Compound, Space group, System, measured, Functional, Remark, Result
MoWHO5, Imm2, far pair, -, PBE+rVV10L+U, doubtful: it includes the strain energy of another functional's geometry, E_int of the pair (< 0 for attraction) -0.178 eV
MoSe2, "P21/m, no. 11", "2D form, 4 layers thick", -, MACE-MPA-0+D3(BJ) (machine-learned potential), -, cleaving energy 0.52 J m-2
HfO2 (1 0 0) surface, "Pca21, no. 29", 7.8 Å slab, bulk HfO2 (phase not stated): band gap = 5.68 eV, DFT (PBEsol), -, theoretical band gap Eg 3.98 eV
GeSb2Se2Te2, "R3m, no. 160", -, -, DFT (PBEsol), -, theoretical Eg^dir 0.351 eV